Computed values

hexagonal N4 Nb2 Ta1 V1 (space group No. 187), W_V, substitution level 1/4
functional: MS-PBEl
density of states within about 0.4 eV of the Fermi energy: 0.117 states/eV per atom

trigonal O6 Sb1 Sn1 Y1 (space group No. 162)
functional: DFT (r2SCAN)
hole effective mass (harmonic mean over directions): 4.284 mₑ

CoFe (space group R-3m)
functional: r²SCAN-L
calculated band gap: 0.00 eV
expt.: CoFe (phase not stated): band gap = 0 eV (metallic, no gap)

monoclinic Hg1 S1 Se2 Zn2 (space group No. 8)
functional: Stillinger-Weber (force field)
isotropic shear modulus μ (Hill approximation): 27.12 GPa
Hill Young's modulus EH: 71.99 GPa
Poisson's ratio νH in the Hill approximation: 0.327
longitudinal wave speed cL in a polycrystal: 4.145 km s⁻¹
transverse wave speed cT in a polycrystalline solid: 2.100 km s⁻¹
Debye temperature from elastic constants: 244.8 K

Pd6CuAl2 (space group Fmmm), (100) surface, 6.0 Å film
functional: HSE12s
workfunction: 4.64 eV

Ni9SiSb2 (space group P4/mmm)
functional: r²SCAN+rVV10
density of states within about 0.4 eV of the Fermi energy: 0.672 states/eV per atom

As1 Cd1 Cs1, (100) thin film, thickness t ≈ 9 Å (ordered-cell indices), Sb substitution at the outermost As sites
functional: DFT-LDA
VBM depth below vacuum: 2.84 eV

tetragonal Pd2 Ti1 Zn3 (space group No. 99)
functional: BEEF-vdW
remark: doubtful: it includes the strain energy of another functional's geometry
ΔEf: -0.36 eV per atom

melilite-type Ba₂CuGe₂O₇, (100) surface, 8.5 Å slab
functional: DFT (r2SCAN)
VBM depth below vacuum: 4.07 eV

orthorhombic As1 Ga1 O4 (space group No. 20), (110) surface, 10.0 Å slab
functional: hybrid DFT (HSE06)
surface energy per unit area: 0.76 J m⁻²

rhombohedral Cl6 K3 Y1 (space group No. 148)
functional: hybrid DFT (HSE06)
calculated band gap: 6.70 eV

tetragonal Ta2 V1 (space group No. 123)
functional: PBEsol+DMFT
maximum long-time d-shell magnetic moment in the paramagnetic phase: 0.512 μB
largest equal-time local magnetic moment of any d shell: 1.918 μB
quasiparticle mass enhancement factor m*/mb: 1.238

tetragonal Ge4 Ir1 Pt1 (space group No. 141), (110) surface, 6.3 Å slab
functional: DFT (PBEsol)
density of states within about 0.2 eV of the Fermi energy: 0.614 states/eV per atom

rhombohedral Pd4 Sc2 Y1 Zn1 (space group No. 166), (112̄0) surface, 6.8 Å slab
functional: DFT (r2SCAN)
mean nearest-neighbour distance: 2.696 Å
film thickness measured between the outermost atomic centers: 4.985 Å
smallest interatomic separation: 2.630 Å

monoclinic Ga1 In4 N6 Sc1 (space group No. 8), C_N (site 5 of 6), substitution level 1/18
functional: DFT (PBEsol)
total spin magnetic moment of the cell: 1 μB
largest local spin magnetic moment μ_spin: 0.482 μB

tetragonal Ga2 S2 Te1 (space group No. 109), As_Ga, substitution level 1/12
functional: vdW-DF2
remark: doubtful: it includes the strain energy of another functional's geometry
substitutional energy: 2.40 eV

rhombohedral C2 N2 Ta1 Zr3 (space group No. 166), neutral V_Ta, 32 atoms per supercell
functional: hybrid DFT (HSE06)
density of states within about 0.4 eV of the Fermi energy: 0.206 states/eV per atom

hexagonal Cu5 In1 (space group No. 189), Pb_In, substitution level 1/6
functional: SOGGA11
density of states within about 0.4 eV of the Fermi energy: 0.307 states/eV per atom

CdAs4 (space group P21/c)
functional: revTPSS
calculated band gap: 0.00 eV

trigonal S1 Se5 Zr3 (space group No. 156), neutral V_S, 36-atom supercell, referenced to the pure elements
functional: rVV10
formation enthalpy: 4.01 eV

rhombohedral Ba1 Mg1 Pd1 Zn1 (space group No. 160)
functional: r²SCAN+SOC
density of states within about 0.4 eV of the Fermi energy: 0.538 states/eV per atom

cubic ordered Li₂RhAl₀.₂₅Ga₀.₇₅ (space group No. 215), Hg_Ga, substitution level 1/6
functional: MACE-MPA-0 (machine-learned potential)
substitutional energy: 1.05 eV

trigonal B2 C1 Co9 Sn3 (space group No. 164)
functional: PET-OMat-S (machine-learned potential)
isotropic shear modulus μ (Hill approximation): 73.63 GPa
Hill Young's modulus EH: 196.1 GPa
largest normal-mode wavenumber at the simulation cell's Brillouin-zone center: 695.0 1/cm
energy of mixing ΔE_mix (reference states: Co₃BSn and Co₃CSn, both in space group Pm3̄m): -8.358 meV atom⁻¹
Poisson's ratio νH in the Hill approximation: 0.331
longitudinal wave speed cL in a polycrystal: 5.738 km s⁻¹

orthorhombic Cu1 Se1 Sr1 Te2 Y1 (space group No. 63), Ni_Cu, substitution level 1/6
functional: PET-OMat-S (machine-learned potential)
substitutional energy: 0.46 eV